| crystal | symmetry | case | functional | remark | result |
|---|---|---|---|---|---|
| AlSb (aluminum antimonide) | - | (110) surface plane, 8.7 Å film | RPBE+D3 | doubtful: it includes the strain energy of another functional's geometry | surface energy σ 0.7 J/m^2 |
| GaCsS2-mC16 | - | (001) surface plane, 8.3 Å film | PBE+D3(BJ) | - | E_vac − E_VBM 5.2 eV |
| GaInNSb | R3m | (11-20) surface plane, 5.8 Å film | DFT (PBE) | doubtful | vacuum work function 4.5 eV |
| K3Cs | P4/mmm | (110) surface plane, 7.6 Å film | DFT (PBEsol) | - | average nearest-neighbor distance ⟨dNN⟩ 4.486 Å; z_max − z_min of the slab's atomic positions 4.788 Å; smallest interatomic separation 4.365 Å |
| Ru4HfSrSi4 | C2/m | - | PET-MAD-S 1.6 (machine-learned potential) | without LO-TO splitting | highest optical phonon frequency at Γ 417 cm^-1 |
| BiInSe2Te | R3m | sheet, 1 layer | DFT (PBEsol) | - | calculated smallest direct gap 1.074 eV |
| InSc2N3 | I4/mmm | neutral scandium vacancy defect, 30-atom cell | DFT-LDA | doubtful: the moment doesn't fit the electron count, so bands are partly filled on this k-mesh | net spin magnetic moment per cell 1.938 μB; max. atomic spin moment ms 0.222 μB |
| Cu2Ni2Ru | C2/m | - | SevenNet-l3i5 (machine-learned potential) | without LO-TO splitting | highest optical phonon frequency at Γ 243 cm^-1 |